When alpha-Ta5Si3 (I4/mcm, no. 140) (cell and coordinates from the r²SCAN meta-GGA) is calculated with r2SCAN + SOC, the ballistic-limit conductance per cross-sectional area, current crossing the (001) plane is 0.391 ×10¹⁵ S/m², the ballistic-limit conductance per cross-sectional area, current crossing the (100) plane is 0.405 ×10¹⁵ S/m², the ballistic-limit conductance per cross-sectional area, current crossing the (110) plane is 0.410 ×10¹⁵ S/m², the ballistic-limit conductance per cross-sectional area, current crossing the (101) plane is 0.408 ×10¹⁵ S/m² and the ballistic-limit conductance per cross-sectional area, current crossing the (111) plane is 0.414 ×10¹⁵ S/m².

We ran RPBE//rev-vdW-DF2 on the reaction Ru(C2H5)Cp(CO)2* + O* → Ru(CH3CH)Cp(CO)2* + OH* on Ru(10-11) and found that its transition-state energy relative to the separately adsorbed reactants is 1.59 eV.

We ran rev-vdW-DF2 on CH3CH2CH2C/CoSi2(111) (Si-terminated) and found that its Bader charge on the adsorbate (net) is -0.77 e, its work function change upon adsorption at one adsorbate per 1.12 nm² is -0.61 eV and its highest harmonic wavenumber of the adsorbate is 3010 cm^-1.

We ran B2GP-PLYP-D3(BJ)//ωB97X-D3(BJ) on the gas-phase ion-pair formation e⁻ + Rh(OMe) → Rh⁺ + OCH3⁻ + e⁻ (remark: not checked against measurements; an atom's spin-orbit lowering may be too small) and found that its reaction threshold energy from thermochemistry at 0 K is 8.38 eV.